r2SCAN+rVV10 predicts that Ni (111) on ZrO₂ (111) (baddeleyite type) (remark: this method failed a lab check: a work of adhesion's change between two substrates) has an interface separation energy of 1.39 J/m2, a W_adh (upper limit 2 × metal surface energy) of 1.39 J/m2 and a contact angle of 116 °. When Ni on ZrO2 is measured, the work of adhesion is 0.9 J/m² (liquid metal). r2SCAN+rVV10 with dielectric-dependent hybrid r2SCAN band edges predicts that the tetragonal InGaSb₂ (112) [zincblende (110)]/chalcopyrite AgAlTe₂ (110) interface, coincidence cell 2 (remark: not checked against measurements) has a valence band step from the substrate to the film of 1.04 eV and a conduction band step from the substrate to the film of -1.19 eV. r2SCAN with HSE06's opening predicts that an a-SiO₂/mostly crystalline HfO₂ interface with a 75/25 In/Ti mixed-oxide layer (remark: a learned potential made the glass) has a calculated VBM-to-CBM gap of the slab of 4.127 eV. r2SCAN+rVV10 predicts that P63/mmc TaS2(0001) on R3m InSe(0001) has a shortest distance across the interface of 3.37 angstrom and an interfacial dipole of 0.43 eV. r2SCAN+rVV10 gives a bcc Nb (110)/columbite MgNb₂O₆ (100) junction (remark: this method failed a lab check: work of separation) a work of separation per unit area of 2.57 J/m2. r2SCAN+rVV10 with HSE06 band edges gives Ima2 Ca2Ga2O5(010) on F-43m SiC(110) a valence band step from the substrate to the film of -1.41 eV and a conduction band step from the substrate to the film of 0.37 eV. r2SCAN with HSE06 band edges predicts that ZnO (101̄0) contacted by FeAl (remark: this method failed its lab check) has an electron injection barrier of -0.43 eV and a hole injection barrier of 2.93 eV. r2SCAN gives C_Si at the WSi₂(110)/Si(111) interface (1.95×10¹⁴ atoms/cm²) (remark: the contact is strongly strained; a lone dopant may differ; an idealized interface; this method failed its lab check) an impurity energy at the interface relative to the Si interior of -1.23 eV, an E(solute at interface) − E(solute in bulk WSi₂) of -3.08 eV and a partition energy in WSi₂ relative to Si of 1.85 eV. r2SCAN+rVV10 with dielectric-dependent hybrid r2SCAN band edges gives the cubic GaSb (100)/cubic CdSe (100) interface, coincidence cell 3 a valence band step from the substrate to the film of 1.35 eV. r2SCAN+rVV10 gives a monoclinic As₂Te₃ (201)/monoclinic XeF₃ (010) junction a work of separation per unit area of 0.17 J/m2, a shortest distance across the interface of 3.08 angstrom and an interfacial dipole of -0.26 eV. r2SCAN+rVV10 gives a cubic Ir (111)/monoclinic Pd₅B₂ (201) junction a work of separation per unit area of 3.83 J/m2, a shortest distance across the interface of 2.10 angstrom and a contact potential across the interface of 0.75 eV. r2SCAN+rVV10 gives a cubic CrN (100)/cubic GaAs (110) junction a work of separation per unit area of 0.73 J/m2, a shortest distance across the interface of 2.57 angstrom and an interfacial dipole of -0.65 eV. r2SCAN predicts that Sn solute in Ru has a dγ_SF/dc of -42.676 mJ/m² per at.%, a SFE of the pure metal of 702.062 mJ/m² and a volume change per solute atom of 5.986 Å3. r2SCAN+rVV10 with HSE06 band edges predicts that P21/c Ba3As14(010) on R-3m CdCN2(01-12) has a valence band step from the substrate to the film of 0.74 eV and a conduction band step from the substrate to the film of -1.10 eV. r2SCAN+rVV10 predicts that Pt (001) on lithium niobate-structured LiTaO₃ (101̄0) (remark: this method failed a lab check: a work of adhesion's change between two substrates) has an interface separation energy of 1.24 J/m2, a W_adh (upper limit 2 × metal surface energy) of 1.24 J/m2 and a contact angle of 120 °. r2SCAN+rVV10 predicts that Ti (0001) on litharge-structured SnO (001) has an equilibrium interfacial distance d0 of 2.25 angstrom. r2SCAN predicts that Ga solute in hcp Co at 750 K has a segregation free energy at grain boundaries (ΔF_seg) of -0.095 eV, a minimum segregation energy of -0.233 eV and a volume change per solute atom of 3.021 Å3. r2SCAN+rVV10 predicts that Ta (110) on ZrO₂ (100) (polar orthorhombic hafnia type) has an equilibrium interfacial distance d0 of 1.35 angstrom. r2SCAN+rVV10 gives I4/mcm Ta5Si3(211) on Pnma BaBr2(100) a shortest distance across the interface of 2.68 angstrom and an interfacial dipole of 0.30 eV. r2SCAN gives largely disordered TlZn in contact with amorphous ZrO₂, with 7 O/nm² at the interface (remark: a learned potential made the glass; this method failed its lab check) an effective work function of 4.786 eV. r2SCAN+rVV10 gives an A15 Cr₃Si (100)/tetragonal Li₂CN₂ (213) junction a shortest distance across the interface of 1.89 angstrom and an interfacial dipole of 0.78 eV. r2SCAN predicts that Yb3Si5 on ZnS(001) has an interface energy per unit area of -0.57 J/m2. r2SCAN+rVV10 gives a hexagonal ZnO (101̄0)/M-LiTa₃O₈ (010) junction a work of separation per unit area of 2.07 J/m2, a shortest distance across the interface of 1.98 angstrom and an interfacial dipole of -0.49 eV. r2SCAN+rVV10 predicts that Imm2 Cu2GeTe3(101) on C2/m In2Si2O7(010) has a shortest distance across the interface of 1.79 angstrom and an interfacial dipole of 0.02 eV.